Calculated properties

r²SCAN ΔSCF on r²SCAN+rVV10 geometries predicts that a surface Hf atom (bonded to 6 O, and to F of the adsorbate; 1.6 Å below the adsorbate-free surface's top heavy atom; one of 2 alike) beside intact adsorbed HfF4 on hydroxylated m-HfO2(-111) with terminal and bridging OH coverages of 2.3 and 2.3 nm⁻² (coverage 0.76 per nm²) (remark: its lab check passed, but had no case like this; its calibration, in a metal, may not carry over; less sure for a transition metal in a compound) has a Hf 4f7/2 binding energy (referenced to the vacuum level of the adsorbate-free surface, calibrated to one measured line) of 21.58 eV.